DFT results

Q: What does HSE06-D3(BJ)//r²SCAN+rVV10 give for the reaction O-[C3H9Si]* + MoO2Cl2 → O-MoOCl2(O[C3H9Si])* at a full inhibitor layer of (diethylamino)trimethylsilane (bound by SiMe3(NEt2) + H* → SiC3H9* + C4H11N; 2.7 per nm²) on amorphous Al2O3 with 7.2 OH per nm² (1.11 nm² cell) (remark: not checked against measurements; one patch of a glass that a learned potential made; the slab has a lower form)?
A: The apparent barrier (transition state vs. separated reactants) is 0.79 eV, the activation barrier from the adsorbed state is 1.46 eV and the final-state energy with products adsorbed, relative to reactants at infinite separation is -0.59 eV.

Task: estimate the r²SCAN on r²SCAN+rVV10 geometries result for the reaction Si-O + HF → Si-F + H-O of one molecule with one Si-O bond in fluorinated silicate glass (SiOF) containing 7 at.% F (Si36F8O68 cell) (at one 1.62 Å bond picked as typical, with the attacked Si bonded to 4 O, and the leaving O to 2 Si at an angle of 150° to the bond) (remark: barely checked against measurements; the glass is a bond-switching model; probably about 0.2 eV too low, to judge by coupled cluster on molecules).
Answer: TS energy (relative to the isolated molecule and bare glass) 1.13 eV and activation energy relative to the molecule's lowest-energy state next to the bond 1.34 eV

Q: What does r²SCAN+rVV10 give for the etch step (*NH)(*O)2SiF + HF(g) + NH3(g) → (*NH)(*O)SiF2 + *OH + NH3(g) (HF breaking the Si-O back bond, with NH3 as the proton's relay; NH in place of one of the site's O neighbours) on α-cristobalite SiO2(101) with 4.9 single silanols per nm² (1.63 nm² cell) (remark: this method missed its lab check on barriers; a barrierless path may exist; the saddle may be that of another motion)?
A: The E(TS) − E(separated reactants) is -0.43 eV and the reverse energy barrier ΔE‡ relative to an intermediate is 0.15 eV.

Q: What does r²SCAN on r²SCAN+rVV10 geometries give for the reaction Si-CH3 + NH3 → Si-NH2 + CH4 of one molecule with one Si-CH3 bond in low-k organosilicate glass (SiCOH) with a 2:3 CH3:Si ratio (Si27C18O45H54 supercell) (at one 1.83 Å bond picked for a low transition state, with the attacked Si bonded to 3 O and 1 C, and the leaving C to 3 H and 1 Si at angles of 110°, 110° and 112° to the bond) (remark: barely checked against measurements; the glass is a bond-switching model; probably about 0.2 eV too low, to judge by coupled cluster on molecules)?
A: The TS energy (relative to the isolated molecule and bare glass) is 1.98 eV and the activation energy relative to the molecule's lowest-energy state next to the bond is 1.47 eV.

Task: estimate the HSE06-D3(BJ)//r²SCAN+rVV10 result for the reaction O-[C3H9Si]* + MoCl5 → O-MoCl4* + [C3H9Si]Cl at a full inhibitor layer of (dimethylamino)trimethylsilane (bound by SiMe3(NMe2) + H* → SiC3H9* + C2H7N; 2.5 per nm²) on amorphous Si2N2O with 1.7 NH2, 3.4 OH and 3.4 NH per nm² (1.18 nm² cell) (remark: not checked against measurements; from a constrained structure, not a true saddle; its edge-sharing tetrahedra may be unusually reactive; one patch of a glass that a learned potential made; the slab has a lower form).
Answer: apparent barrier (transition state vs. separated reactants) 1.26 eV

Task: estimate the rev-vdW-DF2//r²SCAN+rVV10 result for the reaction HfI4 → HfI3* + I* at a full inhibitor layer of 3-hexyne (bound by hexyne → C6H9* + ½ H2; 2.7 per nm²), less one molecule per cell, on bare Cu(111) (1.48 nm² cell) (remark: not checked against measurements; the inhibitors move aside, over an unknown barrier).
Answer: apparent barrier (transition state vs. separated reactants) -2.11 eV, activation barrier from the adsorbed state 0.07 eV, ΔETS = ETS(with inhibitor) − ETS(without inhibitor), best site on each surface -0.14 eV and final-state energy with products adsorbed, relative to reactants at infinite separation -2.43 eV

Q: What does optB88-vdW//r²SCAN+rVV10 give for the reaction RuCp2 → C10H9Ru* + H* (by C-H scission, on the surface's metal atoms; RuCp2 = bis(cyclopentadienyl)ruthenium) at a full inhibitor layer of trimethoxy(propyl)silane (bound by Si(nPr)(OMe)3 → SiC5H13O2* + CH3O*; 1.7 per nm²), less one molecule per cell, on bare TiN(100) slab (1.78 nm² cell) (remark: not checked against measurements; from a constrained structure, not a true saddle)?
A: The apparent barrier (transition state vs. separated reactants) is -0.27 eV, the activation barrier from the adsorbed state is 0.76 eV and the ΔETS = ETS(with inhibitor) − ETS(without inhibitor), best site on each surface is -0.95 eV.

Q: What does optB88-vdW//r²SCAN+rVV10 give for the reaction O-[C3H9Si]* + Ti(NMe2)4 → O-Ti(NMe2)3* + [C3H9Si]NMe2 (Ti(NMe2)4 = tetrakis(dimethylamido)titanium) at a full inhibitor layer of (dimethylamino)trimethylsilane (bound by SiMe3(NMe2) + H* → SiC3H9* + C2H7N; 3.4 per nm²) on a-TiO2 with an OH site density of 4.1 sites/nm² (1.46 nm² cell) (remark: not checked against measurements; an unconfirmed saddle; one patch of a glass that a learned potential made)?
A: The apparent barrier (transition state vs. separated reactants) is 1.34 eV and the activation barrier from the adsorbed state is 2.24 eV.

Q: What does PBE0-D3(BJ) on r²SCAN+rVV10 geometries give for the reaction Si-C + H2O → Si-OH + H-C of one molecule with one Si-C bond in organosilicate glass (SiCOH) with 25% of its bridges as Si-CH2-Si (Si32C16O48H32 model) (at one 1.87 Å bond picked for a low product, with the attacked Si bonded to 2 O and 2 C, and the leaving C to 2 H and 2 Si at angles of 107°, 111° and 116° to the bond) (remark: barely checked against measurements; the glass is a bond-switching model; probably about 0.2 eV too low, to judge by coupled cluster on molecules)?
A: The TS energy (relative to the isolated molecule and bare glass) is 1.83 eV and the activation energy relative to the molecule's lowest-energy state next to the bond is 2.31 eV.

Task: estimate the rev-vdW-DF2//r²SCAN+rVV10 result for the reaction O-H* + HfCp(NMe2)3 → O-Hf(C5H5)(NMe2)2* + HNMe2 (HfCp(NMe2)3 = (cyclopentadienyl)tris(dimethylamido)hafnium) at a full inhibitor layer of aniline (bound by aniline + OH* → C6H6N* + H2O; 4.2 per nm²), less one molecule per cell, on a-HfO2 with an OH site density of 6.7 sites/nm² (1.19 nm² cell) (remark: not checked against measurements; a surface atom is drawn up, over an unknown barrier; an unconfirmed saddle; one patch of a glass that a learned potential made).
Answer: apparent barrier (transition state vs. separated reactants) 0.70 eV, activation barrier from the adsorbed state 1.42 eV and ΔETS = ETS(with inhibitor) − ETS(without inhibitor), best site on each surface 2.10 eV

Q: What does optB88-vdW//r²SCAN+rVV10 give for the reaction O-H* + HfCl4 → O-HfCl3* + HCl at a full inhibitor layer of (dimethylamino)trimethylsilane (bound by SiMe3(NMe2) + H* → SiC3H9* + C2H7N; 3.0 per nm²), less one molecule per cell, on hydroxylated m-ZrO2(-111) with 4.5 bridging OH/nm² (1.33 nm² cell) (remark: not checked against measurements)?
A: The apparent barrier (transition state vs. separated reactants) is -1.39 eV, the activation barrier from the adsorbed state is 0.57 eV, the ΔETS = ETS(with inhibitor) − ETS(without inhibitor), best site on each surface is 0.72 eV, the final-state energy with products adsorbed, relative to reactants at infinite separation is -1.81 eV and the reaction energy between isolated reactants and isolated products is -1.49 eV.

Q: What does optB88-vdW//r²SCAN+rVV10 give for the reaction SiH2(NEt2)2 → SiH(NEt2)2* + H* (SiH2(NEt2)2 = bis(diethylamino)silane) at a full inhibitor layer of aniline (bound by aniline → C6H6N* + ½ H2; 1.9 per nm²) on clean Ru(0001) (1.57 nm² cell) (remark: not checked against measurements)?
A: The apparent barrier (transition state vs. separated reactants) is -1.92 eV, the activation barrier from the adsorbed state is 0.02 eV and the final-state energy with products adsorbed, relative to reactants at infinite separation is -1.99 eV.

Q: What does optB88-vdW//r²SCAN+rVV10 give for the reaction [C2H3O2]* + Ru(tmm)(CO)3 → [C2H3O2]Ru(tmm)(CO)2* + CO (Ru(tmm)(CO)3 = tricarbonyl(trimethylenemethane)ruthenium) at a full inhibitor layer of acetic acid (bound by AcOH + NH2* → C2H3O2* + NH3; 4.3 per nm²), less one molecule per cell, on amorphous Si3N4, surface groups: 4.3 NH2/nm² + 4.3 NH/nm² (1.16 nm² cell) (remark: not checked against measurements; an unconfirmed saddle; its edge-sharing tetrahedra may be unusually reactive; one patch of a glass that a learned potential made; the slab has a lower form)?
A: The apparent barrier (transition state vs. separated reactants) is 0.81 eV and the activation barrier from the adsorbed state is 1.65 eV.

Task: estimate the HSE06-D3(BJ)//r²SCAN+rVV10 result for the reaction O-H* + MoO2Cl2 → O-MoOCl2(OH)* at a full inhibitor layer of aniline (bound by aniline + OH* → C6H6N* + H2O; 3.9 per nm²), less one molecule per cell, on amorphous Ta2O5 with 4.7 OH per nm² (1.27 nm² cell) (remark: not checked against measurements; an unconfirmed saddle; one patch of a glass that a learned potential made; the slab has a lower form).
Answer: apparent barrier (transition state vs. separated reactants) 0.34 eV, activation barrier from the adsorbed state 1.11 eV and ΔETS = ETS(with inhibitor) − ETS(without inhibitor), best site on each surface 2.08 eV

Q: What does r²SCAN+rVV10 give for the reaction Mo(C6H6)2 → C12H11Mo* + H* (by C-H scission) at a full inhibitor layer of acetic acid (bound by AcOH → C2H3O* + O* + ½ H2; 3.9 per nm²) on clean Mo(110) (1.54 nm² cell) (remark: not checked against measurements; a structure isn't fully relaxed; the top may be a constrained point on the way into the layer)?
A: The apparent barrier (transition state vs. separated reactants) is 1.27 eV and the ΔETS = ETS(with inhibitor) − ETS(without inhibitor), best site on each surface is 4.63 eV.

Task: estimate the rev-vdW-DF2//r²SCAN+rVV10 result for the reaction HfI4 → HfI3* + I* at a full inhibitor layer of (dimethylamino)trimethylsilane (bound by SiMe3(NMe2) → SiC5H14N* + ½ H2; 2.0 per nm²) on bare W(110) (1.48 nm² cell) (remark: not checked against measurements; the inhibitors move aside, over an unknown barrier; the top may be a constrained point on the way into the layer).
Answer: apparent barrier (transition state vs. separated reactants) -0.24 eV and ΔETS = ETS(with inhibitor) − ETS(without inhibitor), best site on each surface 4.46 eV